Computed values

We ran HSE06 on an interstitial cobalt atom (Co_{i}) in LiNbO3-type TaLiO3 and found that its shortest Co–O separation, defect charge +4 is 1.82 angstrom, its shortest Co–O separation, defect charge +3 is 1.88 angstrom, its shortest Co–O separation, defect charge +2 is 2.04 angstrom and its shortest Co–O separation, defect charge +1 is 2.11 angstrom.